Calculated properties

Task: estimate the optB88-vdW//r²SCAN+rVV10 result for the reaction C3H7Si* → C3H7* + Si* at a full inhibitor layer of trichloro(propyl)silane (bound by Si(nPr)Cl3 → SiC3H7* + 3 Cl*; 1.3 per nm²) on bare W(110) surface (surface cell area 1.48 nm²) (remark: r2SCAN+rVV10 missed its lab check on layers' densities and losses; the products may lie far above their lowest places).
Answer: energy of reaction to the adsorbed products 1.30 eV

Q: What does optB88-vdW//rev-vdW-DF2 give for cyclo[C(CCH)CCHCHCH]* + O* → cyclo[C(CCH)CCCHCH]* + OH* on Ir(211) (remark: not checked against measurements)?
A: The reaction energy at infinite separation of the adsorbed species is 0.62 eV.

Task: estimate the RPBE//rev-vdW-DF2 result for the conversion of adsorbed CH3C to adsorbed CH3 plus an adsorbed C atom on the (131) surface of C54-type TiSi2 (Si/Ti-terminated, a < b < c) (remark: not checked against measurements; the surface itself rearranges).
Answer: reaction energy at infinite separation of the adsorbed species 0.65 eV

Task: estimate the optB88-vdW//rev-vdW-DF2 result for the reaction HN(CH3)2* → N(CH3)2* + H* on Si-terminated CoSi2(111) (remark: not checked against measurements).
Answer: reaction energy at infinite separation of the adsorbed species -0.01 eV

Task: estimate the optB88-vdW//r²SCAN+rVV10 result for the reaction Ru(dmbd)(CO)3 → Ru(dmbd)(CO)2* + CO* (Ru(dmbd)(CO)3 = tricarbonyl(2,3-dimethylbutadiene)ruthenium) at a full inhibitor layer of acetylacetone (enol) (bound by Hacac → C5H7O2* + ½ H2; 2.5 per nm²) on bare Ru(0001) surface (surface cell area 1.57 nm²) (remark: not checked against measurements; the inhibitors move aside, over an unknown barrier).
Answer: adsorbed-product state energy with respect to the isolated reactants -1.01 eV

Q: What does r²SCAN+rVV10//rev-vdW-DF2 give for the reaction MoI* + H* → Mo* + HI* on Mo(321) (remark: this method puts whole depositions too far uphill)?
A: The reaction energy at infinite separation of the adsorbed species is 2.85 eV.

Q: What does r²SCAN+rVV10 give for the reaction O-H* + Ru(EtCp)(NC4H4) → O-Ru(NC4H4)* + EtCpH (Ru(EtCp)(NC4H4) = (ethylcyclopentadienyl)(pyrrolyl)ruthenium) on amorphous HfO2 with 6.7×10¹⁴ OH/cm² (surface cell area 1.19 nm²) (remark: not checked against measurements; one patch of a glass that a learned potential made)?
A: The adsorbed-product state energy with respect to the isolated reactants is -0.41 eV, the reaction energy from the separated reactants to the separated products is 0.84 eV and the ΔE_des (gaseous product) is 1.24 eV.

Q: What does r²SCAN+rVV10 give for the reaction [C4H8O]* + Ru(PhEt)(Et-chd) → [C4H8O]Ru(PhEt)* + Et-chd (Ru(PhEt)(Et-chd) = (1-ethyl-1,4-cyclohexadiene)(ethylbenzene)ruthenium) at a full inhibitor layer of butanal (bound by butanal → C4H8O*; 0.9 per nm²) on amorphous Si3N4 with 4.3 NH2 and 4.3 NH per nm² (1.16 nm² cell) (remark: not checked against measurements; a spectator ligand has slipped on or left its metal; its edge-sharing tetrahedra may be unusually reactive; one patch of a glass that a learned potential made; the slab has a lower form)?
A: The adsorbed-product state energy with respect to the isolated reactants is 1.37 eV and the reaction energy from the separated reactants to the separated products is 2.22 eV.

Task: estimate the RPBE//rev-vdW-DF2 result for the reaction Al(CH3CH(CH2)CH3)2* + RhCl3* → Al(CH3CH(CH2)CH3)2Cl* + RhCl2* on Al/Rh-terminated RhAl(110) (remark: this method puts whole depositions too far uphill; an adsorbate has partly split).
Answer: reaction energy at infinite separation of the adsorbed species -0.90 eV

Q: What does optB88-vdW//rev-vdW-DF2 give for the reaction AlH(CH2CHCH2)* → AlH* + CH2CHCH2* on Al/Ni-terminated NiAl(110) (remark: this method puts whole depositions too far uphill)?
A: The reaction energy at infinite separation of the adsorbed species is 0.36 eV.

Q: What does rev-vdW-DF2 give for the reaction Al(CH3CH(CH2)CH3)3Cl* + Ir(CO)3* → Al(CH3CH(CH2)CH3)2Cl* + Ir(CH3CH(CH2)CH3)(CO)3* on Al/Ir-terminated IrAl(110) (remark: this method puts whole depositions too far uphill; a bond is so stretched that an adsorbate may be little more than its pieces; an adsorbate has partly split)?
A: The reaction energy at infinite separation of the adsorbed species is -1.21 eV.

Q: What does rev-vdW-DF2 give for *BCl3 → *BCl2 + *Cl over Rh(111) (remark: not checked against measurements)?
A: The reaction energy at infinite separation of the adsorbed species is -0.78 eV.

Q: What does r²SCAN+rVV10 give for the reaction EtSH → SEt* + H* (by S-H scission; EtSH = ethanethiol) on amorphous Al2O3 with 7.2×10¹⁴ OH/cm² (surface cell area 1.11 nm²) (remark: not checked against measurements; one patch of a glass that a learned potential made; the slab has a lower form)?
A: The adsorbed-product state energy with respect to the isolated reactants is -0.27 eV.

Q: What does optB88-vdW//rev-vdW-DF2 give for the reaction Cu(Me-amd)* + H* → Cu* + HMe-amd* on Cu(111) (HMe-amd: N,N'-dimethylacetamidine, Me-amd: N,N'-dimethylacetamidinate) (remark: this method puts whole depositions too far uphill)?
A: The reaction energy at infinite separation of the adsorbed species is 0.02 eV.

Task: estimate the r²SCAN+rVV10 result for the reaction As (adatom) + Si (top layer) → As (top layer) + Si (adatom) (an adatom's exchange into the top layer) on clean Si(001)-2×1, strained by +1.5% in its plane (2.44 nm² cell) (remark: not checked against measurements; a bare dimer is flat rather than buckled in some state; on this stretched face a flat dimer may be lower).
Answer: reaction energy -0.35 eV

Q: What does rev-vdW-DF2//r²SCAN+rVV10 give for the etch step (*Si)2SiCl2 → the surface without it + SiCl2(g) (SiCl2 leaving; once the site has reacted with 1 Cl2) on dimer-reconstructed Si(100)-(2×1) surface with each dimer atom capped by one Cl (1.18 nm² supercell) (remark: r2SCAN+rVV10 missed its lab check on desorption; includes the strain of a crowded layer)?
A: The reaction energy with the separated products as the final state is 1.15 eV and the energy to desorb the gaseous product is 0.25 eV.